crystal	symmetry	case	theory	remark	result
lithium propionate (C3H5LiO2)	P2_1/c	holes	HSE06+SOC	The holes are so heavy that they may hop rather than move in bands, which the calculation assumes	thermoelectric power (TEP) at 300 K with doping of 1e+18 per cubic centimetre 838 μV/K; thermoelectric power (TEP) at 300 K with doping of 1e+19 per cubic centimetre 639 μV/K; thermoelectric power (TEP) at 300 K with doping of 1e+20 per cubic centimetre 441 μV/K; thermoelectric power (TEP) at 300 K with doping of 1e+21 per cubic centimetre 244 μV/K
Nd2O2(O2)	C2/m	electrons	HSE	-	thermoelectric power (TEP) at 300 K with doping of 1e+21 per cubic centimetre -47 μV/K
alpha-lithium orthoborate	-	electrons	r2SCAN+SOC	-	thermoelectric power (TEP) at 300 K with doping of 1e+21 per cubic centimetre -23 μV/K
Sr2ZnHfS5	Cmc2_1	holes	HSE06+SOC	-	thermoelectric power (TEP) at 300 K with doping of 1e+21 per cubic centimetre 46 μV/K
La2Si2O7	P21/c	electrons	r2SCAN+SOC	-	thermoelectric power (TEP) at 300 K with doping of 1e+21 per cubic centimetre -33 μV/K
Cs3CdBr5	I4/mcm	electrons	r2SCAN+SOC	-	thermoelectric power (TEP) at 300 K with doping of 1e+21 per cubic centimetre -9 μV/K
Cs2S	Pnma	electrons	HSE06+SOC	-	thermoelectric power (TEP) at 300 K with doping of 1e+18 per cubic centimetre -346 μV/K; thermoelectric power (TEP) at 300 K with doping of 1e+19 per cubic centimetre -162 μV/K; thermoelectric power (TEP) at 300 K with doping of 1e+20 per cubic centimetre -47 μV/K
hexagonal gallium(III) sulfide	-	electrons	HSE06+SOC	-	thermoelectric power (TEP) at 300 K with doping of 1e+18 per cubic centimetre -331 μV/K; thermoelectric power (TEP) at 300 K with doping of 1e+19 per cubic centimetre -150 μV/K
alpha-barium hexafluorozirconate	-	holes	HSE06+SOC	The holes are so heavy that they may hop rather than move in bands, which the calculation assumes	thermoelectric power (TEP) at 300 K with doping of 1e+18 per cubic centimetre 759 μV/K; thermoelectric power (TEP) at 300 K with doping of 1e+19 per cubic centimetre 561 μV/K; thermoelectric power (TEP) at 300 K with doping of 1e+20 per cubic centimetre 364 μV/K; thermoelectric power (TEP) at 300 K with doping of 1e+21 per cubic centimetre 178 μV/K
Y2TeO6	P2_12_12_1	electrons	HSE06+SOC	-	thermoelectric power (TEP) at 300 K with doping of 1e+21 per cubic centimetre -12 μV/K
CaInF5	C2/c	holes	HSE06+SOC	-	thermoelectric power (TEP) at 300 K with doping of 1e+21 per cubic centimetre 146 μV/K
La6Ge3S14	P3	electrons	HSE06+SOC	-	thermoelectric power (TEP) at 300 K with doping of 1e+21 per cubic centimetre -24 μV/K
Bi4As2S3	P-3m1	electrons	HSE06+SOC	-	thermoelectric power (TEP) at 300 K with doping of 1e+18 per cubic centimetre 25 μV/K
calcium hydrogen difluoride (Ca(HF2)2)	Fddd	holes	HSE06+SOC	The holes are so heavy that they may hop rather than move in bands, which the calculation assumes	thermoelectric power (TEP) at 300 K with doping of 1e+18 per cubic centimetre 742 μV/K; thermoelectric power (TEP) at 300 K with doping of 1e+19 per cubic centimetre 544 μV/K; thermoelectric power (TEP) at 300 K with doping of 1e+20 per cubic centimetre 348 μV/K; thermoelectric power (TEP) at 300 K with doping of 1e+21 per cubic centimetre 175 μV/K
ZrGeTeSe3	Cmc21	holes	r2SCAN+SOC	The undoped crystal's own electrons and holes change the coefficient by 10 μV/K or more up to 10¹⁸ per cm³ at 600 K and up to 10¹⁹ at 900 K, and the second set's often at heavier doping and lower temperature too. Those values hang on the gap, and on giving electrons and holes the same relaxation time. r2SCAN usually makes a gap too narrow. HSE06 gives these bands a gap of 0.86 eV	thermoelectric power (TEP) at 300 K with doping of 1e+21 per cubic centimetre 19 μV/K
Bi2Sb2Te3Se3	R3m	holes	r2SCAN+SOC	The undoped crystal's own electrons and holes change the coefficient by 10 μV/K or more up to 10¹⁹ per cm³ at 300 K, up to 10²⁰ at 600 K and up to 10²⁰ at 900 K, and the second set's often at heavier doping and lower temperature too. Those values hang on the gap, and on giving electrons and holes the same relaxation time. r2SCAN usually makes a gap too narrow. HSE06 gives these bands a gap of 0.06 eV	thermoelectric power (TEP) at 300 K with doping of 1e+18 per cubic centimetre 160 μV/K; thermoelectric power (TEP) at 300 K with doping of 1e+21 per cubic centimetre 17 μV/K